Th2S3-type titanium(III) oxide; r²SCAN+U; density 5.09 g/cm³; energy above competing phases 88 meV/atom [lab value: Ti2O3 (corundum type, R-3c): density 4486 kg/m³]
trigonal Hf4ZrAl3C7 [P3m1]; r²SCAN; density 8.84 g/cm³; energy above competing phases 21 meV/atom
tetragonal scandium niobate (ScNbO4) [I4_1md], gap: HSE06, wavelength: 365, pitch: 164, height: 292; an index that was given by hand (remark: with an index that was given by hand); efficiency of a flat lens's zone at 365 nm 90 %; film's refractive index n at 365 nm 2.60; film's extinction coefficient k at 365 nm 0.00
monoclinic Zr9S2(011) slab [P2_1/c]; GGA-PBEsol; surface energy 1.72 J/m2
orthorhombic HfZrON2 [Ibca]; HSE06; theoretical band gap 2.85 eV
cubic tantalum trifluoride (TaF3) [Pm-3m]; LDA (remark: the magnetic order is undecided); largest atomic moment 0.27 μB; magnetisation 0.00 T; size of the spin polarisation at Fermi level 0.00 %; lead of parallel spins over the best other order -1 meV per magnetic atom
cubic YRu2 [Fd-3m]; r²SCAN; volume 17.7 Å³/atom
HgGa2Te4 [P212121]; r²SCAN+rVV10; theoretical Kane energy of the transition across the least direct gap 2.49 eV; theoretical height of the onset of absorption above the band gap 0.30 eV
orthorhombic Bi2Se2S [Pnma]; r²SCAN with the gap of HSE06, with independent particles; film's extinction coefficient k at 365 nm 2.62; film's refractive index n at 365 nm 4.29
La3ThO5N [P-3m1]; HSE06; electronic permittivity 4.68; lowest optical vibration at Γ 60 cm⁻¹; highest vibration at Γ, with the longitudinal shift 639 cm⁻¹
cubic NaFe2Rh3O8 [P4_332], temperature: 300, grain: 50; Boltzmann equation in r²SCAN+U; mean width of the phonons, as a share of their frequency, at 300 K by the Boltzmann equation in r2SCAN+U 0.54 %; share of the lattice thermal conductivity that is tunnelling between modes at 300 K by the Boltzmann equation in r2SCAN+U 2.52 %
orthorhombic RbInSn3Ge2 [Cmc2_1]; HSE06; theoretical band gap 0.15 eV
tetragonal AgInSnSe4 [I-4]; r²SCAN+rVV10; volume 27.8 Å³/atom
orthorhombic tin sesquiselenide (Sn2Se3) [Pnma]; HSE06; theoretical band gap 0.65 eV
monoclinic Ni5Si3(111) slab [C2/c], no spin; r²SCAN; work function 4.96 eV
trigonal Sr3Ca2Pt4Zn2P6 [P-3m1]; r²SCAN; density 6.77 g/cm³; energy above competing phases 19 meV/atom; states at Fermi level 0.28 per eV per atom
trigonal TlSc2PS2 [P-3m1]; r²SCAN; bulk modulus 67 GPa
Y2RhAg [Fm-3m], wavelength: 633, thickness: 10; PBEsol, for the best-conducting or the mean polarisation (remark: above a zero of ε1 at 1.85 eV that is too damped to count); energy of the lowest plasmon for the best-conducting or the mean polarisation 10.78 eV
K8Ag4InAl3As8 [P222]; r²SCAN+rVV10; volume 25.2 Å³/atom
orthorhombic Ba2SrAu2Al2O5 [I2_12_12_1]; r²SCAN; shear modulus 36 GPa; Young's modulus 93 GPa
tetragonal Ti6Os5Cd [P4/mmm]; r²SCAN; resistivity at 300 K of a square wire 8 nm wide in r2SCAN 47.7 μΩ cm
tetragonal YMg2Si2(111) slab [P4/mmm]; r²SCAN; surface energy 0.94 J/m2
monoclinic HgTe6 [C2]; r²SCAN's bands fitted to HSE06's (with spin-orbit coupling); band gap of the bands used, in HSE06 with spin-orbit coupling 0.83 eV
Li4B3C5 [Pmm2]; GGA-PBEsol; formation energy -0.28 eV/atom
Mo4Ge3Si [R3], spin-orbit: if heavy; r²SCAN with the coupling to phonons; Sommerfeld coefficient γ in r2SCAN, with any correction for spin-orbit coupling 24.23 mJ/(mol K²)
rhombohedral FeMoO3 [R-3]; r²SCAN+U; formation energy -1.81 eV/atom
tetragonal ordered Hg0.5Cd0.5SiAs2 [I-4]; HSEsol; formation energy -0.14 eV/atom
trigonal Bi8W7S14 [P3]; r²SCAN+rVV10; magnetic moment 0.00 μB/atom
monoclinic Ni2Al2O7 [C2/m]; r²SCAN; magnetic moment 0.00 μB/atom
monoclinic AlSb(BO3)2 [C2]; rev-vdW-DF2; formation energy -2.40 eV/atom
orthorhombic KTb2AgSe4 [Cmcm]; the Bethe-Salpeter equation (on r²SCAN's bands); binding energy of the lowest singlet exciton by the Bethe-Salpeter equation 0.229 eV; height of the lowest singlet exciton above the lowest triplet 4.2 meV; separation of the lowest singlet from the first that isn't dark 23 meV
SrCa3O4 [Pm-3m]; r²SCAN; shear modulus 74 GPa; Young's modulus 182 GPa